Computed values

compound & space group & case & functional & remark & result \\
\hline
InNa3Cl6 & P-31c & (10-10) slab, terminated by a half layer of Na, with 2 Cl beneath, from the bulk band edges & r2SCAN+rVV10 & - & EA 2.86 eV \\
C10H8N14Zn & P-1 & (1-10) slab, N-terminated, with a half layer of H, N (out of CN), CH (out of ZnC2H2N3), N, 2 C (out of C2N), N, N (out of C2N), C, H, ZnCHN3 (out of ZnC2H2N3), H, N, C (out of CN), a half layer of H, HN4, C, C and CH beneath, from the bulk band edges & r2SCAN+rVV10 & - & EA 2.79 eV \\
monoclinic HfO2 & - & Si replacing Hf neighboring Nb replacing Hf & DFT-HSE06 & - & total magnetic moment in charge state +2 1 Bohr magnetons; total magnetic moment in charge state +1 0 Bohr magnetons; total magnetic moment in charge state 0 1 Bohr magnetons; total magnetic moment in charge state -1 2 Bohr magnetons; total magnetic moment in charge state -2 1 Bohr magnetons; total magnetic moment in charge state -3 2 Bohr magnetons \\
Cd3MgSe4 & P-43m & Se on the Cd site & r2SCAN+rVV10 with HSE06 band edges & - & (+1/+2) CTL above the VBM 0.27 eV; (+1/+2) CTL below the CBM 1.76 eV; (0/+1) CTL above the VBM 0.65 eV; (0/+1) CTL below the CBM 1.39 eV; (-1/0) CTL above the VBM 1.76 eV; (-1/0) CTL below the CBM 0.28 eV \\
ZrS2 & P6_3mc & Tb replacing Zr & r2SCAN+rVV10 with HSE06 band edges & 4f levels left out & (-1/0) CTL above the VBM 0.03 eV; (-1/0) CTL below the CBM 1.76 eV \\
In2Mg5 & Ibam & (021) slab, Mg-terminated, with Mg and MgIn2 beneath & DFT-r2SCAN & - & specific surface energy 0.73 J m⁻² \\
alpha-Pt3Nb & - & neutral Nb vacancy, Nb-rich regime & DFT-r2SCAN & - & E_f (unrelaxed) 4.06 eV; Δμ_tot 0.0 Bohr magnetons \\
SrMo3O14P2 & P2_1/m & (100) slab, Sr-terminated, with O beneath, from the bulk band edges & r2SCAN+U & - & EA 2.65 eV \\
WO3 & P2_1/c & (001) slab, O-terminated, with WO2 beneath & DFT-r2SCAN & - & filled surface-state position with respect to the VB maximum 0.19 eV; surface LUMO depth below the bulk conduction band minimum 0.70 eV; directionally averaged tensile surface stress 1.3 N/m \\
Ba2AsSe3Br & Pnma & N replacing Se, 8d site (0.21, 0.0, 0.42) & DD-RSH-CAM & - & (0/+1) CTL above the VBM 0.34 eV; (0/+1) CTL below the CBM 2.83 eV; (-1/0) CTL above the VBM 1.57 eV; (-1/0) CTL below the CBM 1.61 eV \\
zincblende CdTe & - & Cd vacancy neighboring Ag replacing Cd & DFT-HSE06 & Ag_Cd–v_Cd can rearrange into a lower defect & association energy (> 0 is attractive) for Fermi energy at the valence band edge 0.34 eV; association energy (> 0 is attractive) for Fermi energy at mid-gap -0.11 eV; association energy (> 0 is attractive) for neutral pair from neutral constituents 0.34 eV \\
Na4GeO4 & P-1 & interstitial H & r2SCAN with HSE06 band edges & - & no. of unpaired electrons for defect charge +1 0.00; no. of unpaired electrons for defect charge 0 1; no. of unpaired electrons for defect charge -1 0.00 \\
Y4Si2O7S3 & I41/amd & S on Si's site, in the growth that favours it most & r2SCAN with HSE06 band edges & further charges may be stable & charge-state +2 formation energy (EF at the VB maximum) 1.80 eV; charge-state +1 formation energy (EF at the VB maximum) 3.46 eV; charge-state 0 formation energy (EF at the VB maximum) 3.88 eV \\
InKP2O7 & P2_1/c & (110) slab, O-terminated, with a half layer of K2O2 and K beneath, from the bulk band edges & DFT-r2SCAN & - & valence band maximum below the vacuum level 7.17 eV \\
HgCdTeSe & R3m & Sm on Hg's site, in the growth that favours it most & r2SCAN+rVV10 with HSE06 band edges & - & charge-state +1 formation energy (EF at the VB maximum) 1.39 eV; charge-state 0 formation energy (EF at the VB maximum) 1.79 eV \\
Cu5Pt6W & Cmmm & Cu–W antisite pair, charge: 0 & DFT-r2SCAN & - & swap energy ΔE_swap for two nearby atoms -0.07 eV \\